{"compound": "a-InGaZnO (In:Ga:Zn = 1:2:1)", "system": "O atom (bonded to 1 In, 1 Ga and 1 Zn; to 2 In, 1 Ga and 1 Zn without the defect; 3.02 Å from the defect) at interstitial H (charge -1; as a hydroxyl; nearest metals Zn at 2.3 Å, Zn at 2.4 Å, Zn at 2.6 Å, Ga at 2.8 Å and Ga at 3.5 Å)", "method": "r2SCAN", "remark": "not checked against measurements; a learned potential made the glass; metals trap two of the electrons, and in HSE06 such forms are almost never as stable as charge +1; includes a lasting rearrangement of the glass; without the cell's charged background, about 0.2 eV higher per unit of positive charge; with the core hole its sign may differ", "initial-state ΔBE(O 1s) vs. the O mean in the defect-free film [eV]": -0.22, "defect-induced initial-state shift in the O 1s binding energy of the same atom [eV]": -0.41}
{"compound": "SiH2Cl2* → SiH2Cl* + Cl* on I-precovered, Si-terminated TaSi2(10-12) (6.5 I/nm²)", "system": "simulation cell of 1.53 nm² in the surface plane", "method": "optB88-vdW//rev-vdW-DF2", "remark": "the same calculation in rev-vdW-DF2 missed its lab check on clean surfaces' barriers; the surface itself rearranges; an adsorbed state may be short-lived; it may split as it lands; the layer rearranges into a higher form than its reference, and a lower one may exist; the search may have missed a lower arrangement of the layer", "activation energy (E_a) relative to the adsorbed reactant state [eV]": 2.09}
{"compound": "Se vacancy with added NH near the interface of amorphous HfO2 on monolayer WSe2", "system": "1L-WSe2 side of interface 1, defect-interface separation 1.6 Å", "method": "HSE06+D3(BJ)", "remark": "one site in one model", "integrated spin density in charge state -1 [μ_B]": 1, "maximum Hirshfeld spin moment on a single atom (Hf), charge state -1 [μ_B]": 0.20}
{"compound": "the reaction CH3CH(CH3)OH* → CH3CH(CH3)O* + H* on Ru(0001) precovered with 2.5 acac per nm²", "system": "1.59 nm² cell, acac: acetylacetonate", "method": "r²SCAN+rVV10//rev-vdW-DF2", "remark": "the same calculation in rev-vdW-DF2 missed its lab check on clean surfaces' barriers; the barrier may be too high, as the path starts above the reactants' lowest state", "activation energy (E_a) relative to the adsorbed reactant state [eV]": 0.80}
{"compound": "amorphous indium aluminum zinc oxide (In:Al:Zn = 3:1:2 in atomic ratio) with interstitial hydrogen", "system": "structure 5, 154 atoms per cell, E_F = E_C, μ = ½E(H2)", "method": "r2SCAN", "remark": "a learned potential made the glass; not checked against measurements; the trap may ionise in a larger cell", "formation energy at the energetically preferred site for a hydroxyl beside a pair of trapped electrons, net charge -1 [eV]": 0.46}
{"compound": "gaseous SiF2Cl2", "system": "name: dichlorodifluorosilane", "method": "binary-encounter-Bethe (BEB) theory on G0W0 levels//ωB97X-D3(BJ)", "remark": "this method missed its lab check", "maximum total electron-impact ionization cross section [Å²]": 10.4}
{"compound": "zircon (ZrSiO4)", "system": "La–H complex (La_Zr–H_i), charge +1, spin 1/2, about C1 symmetry, nucleus: Zr with 8 O at 2.06 to 2.30 Å, 2.22 Å from the atom with the most spin", "method": "PBEsol on HSE06 geometries", "remark": "this charge is never the stable one; the isotropic part lacks core polarization", "b(⁹¹Zr) (axial hf coupling, A∥ = a + 2b) [MHz]": 0.34}
{"compound": "reactant complex of the gas-phase ligand exchange Cu(P(CH3)3)(acac) + AlCl3 → Cu(P(CH3)3)Cl + Al(acac)Cl2", "system": "singlet; acac: acetylacetonate", "method": "PW6B95-D3(BJ)//ωB97X-D3(BJ)", "remark": "not checked against measurements", "enthalpy relative to the separated reactants at 298 K [kJ mol⁻¹]": -216.0}
{"compound": "gas-phase dissociative electron attachment e⁻ + Sc(iPr)Cl2 → Sc(iPr)Cl⁻ (rearranged) + Cl", "method": "CCSD(T)//ωB97X-D3(BJ)", "remark": "not checked against measurements; spin-contaminated", "thermochemical onset at 0 K [eV]": 4.40}
{"compound": "gaseous P(SiMe3)Cl2", "system": "name: dichloro(trimethylsilyl)phosphine", "method": "CCSD(T)//ωB97X-D3(BJ)", "remark": "not checked against measurements", "IP_vert [eV]": 8.80, "adiabatic ionization energy [eV]": 8.21, "adiabatic electron affinity [eV]": 1.26, "anion vertical electron detachment energy (VEDE) [eV]": 3.18}
{"compound": "monoclinic hafnia", "space_group": "P21/c", "system": "In–Li complex (In_Hf–Li_i), charge -1, spin 1/2, about C1 symmetry, nucleus: O with 4 Hf at 2.12 to 2.28 Å, 2.14 Å from the atom with the most spin", "method": "PBEsol on HSE06 geometries", "remark": "this charge is never the stable one", "¹⁷O Fermi contact term [MHz]": 1.08, "uniaxial hyperfine constant b of the oxygen-17 nucleus (A∥ = a + 2b) [MHz]": -5.83, "¹⁷O nuclear quadrupole coupling e²Qq/h [MHz]": -0.45, "N↑ − N↓ in the atom's Voronoi cell [electrons]": 0.074}
{"compound": "a-InGaZnO (In:Ga:Zn = 5:1:6)", "system": "O atom (bonded to 1 In and 3 Zn; 3.12 Å from the defect) at interstitial H (charge -1; as a hydroxyl; nearest metals Zn at 2.2 Å, Zn at 2.4 Å, In at 2.5 Å, Zn at 2.7 Å and In at 2.7 Å)", "method": "HSE06 on r²SCAN geometries", "remark": "such values missed their lab check; a learned potential made the glass; it may ionize in a larger cell; metals trap two of the electrons, and in HSE06 such forms are almost never as stable as charge +1", "¹⁷O quadrupole coupling constant (C_Q) [MHz]": 1.06}
{"compound": "silicon", "system": "Pt–S complex (Pt_Si–S_Si), charge +1, spin 1/2, about C1 symmetry, nucleus: Si with 4 Si at 2.35 to 2.37 Å, 5.97 Å from the atom with the most spin", "method": "PBEsol on HSE06 geometries", "remark": "the isotropic part lacks core polarization", "isotropic HFCC of ²⁹Si [MHz]": -14.5, "silicon-29 dipolar hyperfine coupling constant (A∥ − A_iso)/2 [MHz]": -2.42}
{"compound": "atomic N adsorbed on GaAs(110), with one OH on each top Ga and one H on each top As", "system": "coverage 0.74 per nm²", "method": "ωB97M-V//r²SCAN+rVV10", "remark": "not checked against measurements; the surface is metastable, as it has a lower form; at best metastable, as a reacted form is lower in r2SCAN+rVV10; a bond of the surface opens", "E_slab+ads − E_slab − E_ads,free [eV]": -3.00, "adsorption energy per half N2 molecule consumed, free N2 as reference [eV]": 2.01}
{"compound": "amorphous indium gallium oxide with an atomic In:Ga ratio of 1:2", "system": "In atom (bonded to 5 O and 1 H; to 5 O without the defect; 1.94 Å from the defect) at an O vacancy holding one H (charge -1; as H on metal; the missing O was bonded to 2 Ga; nearest metals Ga at 1.4 Å, Ga at 1.7 Å, Ga at 2.6 Å, In at 2.9 Å and In at 3.5 Å)", "method": "HSE06 on r²SCAN geometries", "remark": "such values missed their lab check, which had only other elements; a learned potential made the glass; metals trap two of the electrons, and in HSE06 such forms are almost never as stable as charge +1", "indium-115 quadrupolar coupling C_Q [MHz]": -218}
{"compound": "initially bare Au(111), after adsorbing 13.7 Cl per nm²", "system": "0.87 nm² cell", "method": "RPBE//r²SCAN+rVV10", "remark": "a rebuilt layer, which a real surface needn't reach; r2SCAN+rVV10 missed its lab check on level shifts", "vacuum level relative to the Fermi level [eV]": 7.26, "Δφ vs. the unmodified surface [eV]": 2.27}
{"compound": "HfH(NH2)Cl* dissociation into HfHCl* and NH2* on the Hf/N-terminated HfN(100) surface", "method": "optB88-vdW//rev-vdW-DF2", "remark": "this method puts whole depositions too far uphill", "reaction energy relative to isolated adsorbed species, without coadsorbate interactions [eV]": 0.75}
{"compound": "beta-Si3N4", "space_group": "P63/m", "system": "Mg on Si's site next to P on Si's site, in its lowest form at each charge", "method": "DD-r²SCAN", "remark": "the supercell may bias an open shell's anisotropy; not checked against measurements", "dE_f/dε for biaxial strain in the (001) plane, tension positive, q = 0 [meV/%]": -157, "minimum ∂E_form/∂ε over orientations, uniaxial tension along [100] with lateral relaxation, charge state 0 [meV/%]": -76, "rate of change of the formation energy with uniaxial-stress tensile strain along [100], q = 0, highest value over orientations [meV/%]": -11}
{"compound": "aqueous conversion of [Bi(C10H12N2O8)(H2O)2]⁻ (dodecahedral, singlet, ligand bound by 2 amine N and 4 carboxyl O) to [Bi(C10H12N2O8)(H2O)]⁻ (capped trigonal prismatic, singlet, ligand bound by 2 amine N and 4 carboxyl O)", "system": "balanced by liquid water; ligand, in any protonation state: ethylenediaminetetraacetate", "method": "PBE0-D3(BJ)/SMD//B3LYP-D4 with no outer waters", "remark": "not checked against measurements", "standard-state Gibbs free energy change (25 °C) [kJ mol⁻¹]": -8.8}
{"compound": "substitutional Mo on the Al sublattice at the Σ5 (310)/[001] STGB in θ-CuAl2", "system": "1 solute atom per 0.91 nm²", "method": "RPBE", "remark": "not checked against measurements", "change in Griffith work of interfacial separation per solute atom (Rice-Wang, negative if embrittling), solute at the energetically preferred site on either fracture surface [eV]": 0.23}
{"compound": "bixbyite indium(III) oxide", "space_group": "Ia-3", "system": "Fe substitutional on In, In(S6) site, +1 charge state, 4 unpaired electrons, without free-carrier scattering, defect density 1×10^20 cm^-3", "method": "PBEsol (partly with r²SCAN force constants) + T-matrix and Boltzmann transport", "remark": "the same calculation in r2SCAN missed its lab check on dopants that give free carriers; the defect's scattering is probably a little low; leaves out scattering by the defect's spin or reorientation; the change in the bonds probably reaches beyond the atoms calculated", "defect contribution to the mean phonon scattering rate at 0.5 THz [ns⁻¹]": 0.046, "defect contribution to the mean phonon scattering rate at 1 THz [ns⁻¹]": 0.66, "defect contribution to the mean phonon scattering rate at 1.5 THz [ns⁻¹]": 3.1, "defect contribution to the mean phonon scattering rate at 2 THz [ns⁻¹]": 12, "defect contribution to the mean phonon scattering rate at 3 THz [ns⁻¹]": 65, "defect contribution to the mean phonon scattering rate at 4 THz [ns⁻¹]": 60}
{"compound": "a-InGaZnO (In:Ga:Zn = 1:3:2)", "system": "O atom (neighbours Ga at 1.87 Å (which has 4 O), Zn at 2.13 Å (5 O), Ga at 2.19 Å (5 O), In at 2.26 Å (6 O); 2.6 Å from the defect) at an O vacancy (charge +2; the missing O was bonded to 1 In and 2 Ga; nearest metals In at 2.2 Å, Ga at 2.4 Å, Ga at 2.8 Å, Ga at 2.9 Å and Zn at 3.0 Å), broadening = 1 eV, energy calibrated to expt. ZnO peak", "method": "r²SCAN with a full core hole", "remark": "such values missed their lab check; a learned potential made the glass", "O K-edge XAS peak position (5th of 5 peaks) [eV]": 546.4}
{"compound": "amorphous gallium zinc oxide with an atomic Ga:Zn ratio of 2:1", "system": "Ga atom (bonded to 5 O; 2.75 Å from the defect) at interstitial H (charge -1; as H on metal; nearest metals Ga at 1.5 Å, Ga at 2.6 Å, Ga at 2.8 Å, Ga at 3.1 Å and Zn at 3.1 Å)", "method": "LAK on r²SCAN geometries", "remark": "such values missed their lab check; a learned potential made the glass; usually not the lowest form at this charge; includes a lasting rearrangement of the glass", "⁷¹Ga quadrupole coupling constant (C_Q) [MHz]": 15.0}
{"compound": "antipolar orthorhombic (Pbca) ZrO2 with La on 3.12% of the cation sites, Sc on 3.12% of the cation sites and compensating vacancies on 1.56% of the O sites", "system": "stress-free, one quasi-random Zr30LaScO63 cell", "method": "HSE06 on r²SCAN+rVV10 geometries", "remark": "not checked against measurements", "highest occupied state relative to that of the ferroelectric Pca2_1 phase (anion alignment) [eV]": -0.08, "conduction-band offset relative to the polar Pca21 phase (anion-aligned) [eV]": 0.10}